When a dilute Pt solute in Ti9Se2 (Pbam) is calculated with r2SCAN meta-GGA (remark: it replaces Ti), the heat of solution at saturation is 0.77 eV and the change of volume is -6.6 Å³ per solute atom.

We ran r²SCAN+rVV10 on a dilute La solute in Nb3Te4 (P63/m) (remark: it replaces Nb) and found that its heat of solution at saturation is 2.56 eV and its change of volume is 25.0 Å³ per solute atom.

We ran r2SCAN meta-GGA on a single silicon impurity atom in NbVP (niobium vanadium phosphide) (Pnma, orthorhombic) (remark: it replaces P) and found that its heat of solution at saturation is -0.07 eV and its change of volume is 2.1 Å³ per solute atom.

We ran r2SCAN meta-GGA on a single palladium impurity atom in ordered TiGe1.5Si0.5 (C2221, orthorhombic) (remark: it replaces Si) and found that its heat of solution at saturation is 1.35 eV and its change of volume is 6.0 Å³ per solute atom.

When a single tungsten impurity atom in cubic titanium trialuminide is calculated with r2SCAN meta-GGA (remark: it replaces Al), the heat of solution at saturation is 0.19 eV and the change of volume is 0.8 Å³ per solute atom.

When a dilute Nb solute in WFe2 (P63/mmc) is calculated with r2SCAN meta-GGA (remark: it replaces W), the heat of solution at saturation is -0.18 eV and the change of volume is 2.8 Å³ per solute atom.

When a single copper impurity atom in intermetallic Mo3Al8 (C2/m, monoclinic) is calculated with r2SCAN meta-GGA (remark: it replaces Al), the heat of solution at saturation is 0.55 eV and the change of volume is -4.1 Å³ per solute atom.

We ran r2SCAN meta-GGA on a single aluminum impurity atom in epsilon-hafnium dihydride (I4/mmm, tetragonal) (remark: it replaces Hf) and found that its heat of solution at saturation is 3.77 eV and its change of volume is -3.9 Å³ per solute atom.